low-density amorphous InGaZnO₄ (5.53 g/cm³), O atom (bonded to 1 In, 1 Ga and 1 Zn; to 2 In, 1 Ga and 1 Zn without the defect; 3.38 Å from the defect) at an O vacancy holding one H (charge -1; as H on metal; the missing O was bonded to 3 In and 1 Ga; nearest metals Zn at 1.4 Å, In at 1.8 Å, In at 2.3 Å, Ga at 3.0 Å and Ga at 3.5 Å) by HSE06 on r2SCAN geometries (remark: such values missed their lab check; a learned potential made the glass; metals trap two of the electrons, and in HSE06 such forms are almost never as stable as charge +1; includes a lasting rearrangement of the glass; the sign means little, as η is near 1) => quadrupole coupling C_Q of ¹⁷O 3.60 MHz
amorphous In-Zn oxide (In:Zn = 2:1), O atom (bonded to 2 In and 2 Zn; 3.77 Å from the defect) at interstitial H (charge -1; as a hydroxyl; nearest metals In at 2.3 Å, Zn at 2.3 Å, In at 2.4 Å, In at 2.5 Å and In at 2.9 Å) by HSE06 on r2SCAN geometries (remark: such values missed their lab check; a learned potential made the glass; it may ionize in a larger cell; metals trap two of the electrons, and in HSE06 such forms are almost never as stable as charge +1; includes a lasting rearrangement of the glass) => quadrupole coupling C_Q of ¹⁷O -2.74 MHz
amorphous multicomponent oxide with In, Ga and Zn cations in a mole ratio of 3:1:2, O atom (bonded to 2 In and 1 Ga; 3.13 Å from the defect) at an O vacancy holding one H (charge +1; as H on metal; the missing O was bonded to 1 In and 3 Zn; nearest metals Zn at 2.0 Å, In at 2.1 Å, Zn at 2.4 Å, Zn at 2.5 Å and Zn at 3.4 Å) by LAK on r2SCAN geometries (remark: such values missed their lab check; a learned potential made the glass) => quadrupole coupling C_Q of ¹⁷O 4.90 MHz
amorphous In-Ga-Zn oxide (In:Ga:Zn = 5:1:6), O atom (bonded to 2 Ga and 1 Zn at 1.82 to 1.95 Å), defect-free, quenched sample 4 by HSE06 on r2SCAN geometries (remark: such values missed their lab check; a learned potential made the glass) => quadrupole coupling C_Q of ¹⁷O 5.34 MHz
amorphous multicomponent oxide with In, Ga and Zn cations in a mole ratio of 1:1:2, O atom (bonded to 1 Ga and 3 Zn at 1.86 to 2.19 Å), no defects, quench #4 by HSE06 on r2SCAN geometries (remark: such values missed their lab check; a learned potential made the glass; the sign means little, as η is near 1) => quadrupole coupling C_Q of ¹⁷O -3.13 MHz
amorphous multicomponent oxide with In, Ga and Zn cations in a mole ratio of 2:1:1, O atom (of a hydroxyl; neighbours Zn at 1.99 Å (which has 4 O), In at 2.23 Å (6 O), In at 2.35 Å (7 O); H at 0.969 Å; 0.97 Å from the defect) at interstitial H (charge -1; as a hydroxyl; nearest metals Zn at 2.3 Å, In at 2.6 Å, In at 2.7 Å, In at 3.0 Å and In at 3.0 Å) by DFT-r2SCAN (remark: such values missed their lab check; a learned potential made the glass; it may ionize in a larger cell; metals trap two of the electrons, and in HSE06 such forms are almost never as stable as charge +1) => quadrupole coupling C_Q of ¹⁷O -6.93 MHz, field-gradient asymmetry η 0.43
a-InGaO (In:Ga = 1:2), O atom (neighbours Ga at 1.81 Å (which has 4 O), Ga at 1.90 Å (6 O), In at 2.02 Å (5 O); 2.5 Å from the defect) at an O vacancy holding one H (charge +1; as H on metal; the missing O was bonded to 2 In and 2 Ga; nearest metals Ga at 1.8 Å, Ga at 2.2 Å, In at 2.3 Å, In at 2.7 Å and Ga at 3.5 Å) by DFT-r2SCAN (remark: such values missed their lab check; a learned potential made the glass; includes a lasting rearrangement of the glass) => quadrupole coupling C_Q of ¹⁷O 5.44 MHz, field-gradient asymmetry η 0.07